Computed values

crystal & space group & system & theory & γ_surf [J/m2] \\
\hline
LaMg8Al4 (310) surface & No. 139 & - & r²SCAN & 0.90 \\
Pt3Te2 (111) surface & No. 63 & - & r²SCAN & 0.09 \\
La3Ni3Si7 (120) surface & No. 38 & no spin & r²SCAN & 1.39 \\
FeAl3Si2 (001) surface & No. 60 & no spin & PBEsol & 1.48 \\
Fe13Co3 (110) surface & No. 123 & - & r²SCAN & 2.62 \\
HgCd7In16Br32 & C2/m & (10-1) surface & r²SCAN & 0.10 \\
La8BiSc7O24 (02-3) surface & No. 2 & - & r²SCAN & 1.03 \\
DyCu4Al8 (101) surface & No. 139 & - & r²SCAN & 1.25 \\
Na2MnSe2 & Ibam & (110) surface & r²SCAN & 0.40 \\
AgZn2GaS4 (102) surface & No. 82 & - & r²SCAN & 0.48 \\
YZr4N5 (011) surface & No. 71 & - & r²SCAN & 1.90 \\
CsSrH3 (100) surface & No. 221 & - & r2SCAN+rVV10 & 0.37 \\
LiLuCl4 (11-1) surface & No. 13 & - & r²SCAN & 0.23 \\
BaPd3Sb (013) surface & No. 74 & - & r2SCAN+rVV10 & 1.10 \\
Li2ZnF4 (11-1) surface & No. 12 & - & r²SCAN & 0.45 \\
LaNi2SnSb (101) surface & No. 129 & no spin & r²SCAN & 1.12 \\